Simulation summary

| Crystal | Case | Method | Remark | Result |
|---|---|---|---|---|
| Ru at a Si site of the [001] Σ5 (310) symmetric tilt grain boundary in C1 (CaF2-type) NiSi2 | solute concentration at the boundary of 1 atom/0.92 nm² | r²SCAN | not checked against measurements | solute binding energy at the most stable site relative to a substitutional site in bulk NiSi2, negative if bound -0.44 eV |
| substitutional Sb at a Si site of the coincidence interface joining Si-terminated NiSi2(111) to Ti-terminated TiN(111) | solute replacing Si, d = 2.6 Å from the interface plane, solute density 1/0.88 nm⁻², coincidence cell 7:12, twist 10.9°, ε(TiN) = -2.8%, -2.8% | r²SCAN | not checked against measurements; an idealized interface, with no sites tried inside the TiN | solute binding energy relative to a substitutional site in bulk NiSi2, negative if bound -0.51 eV |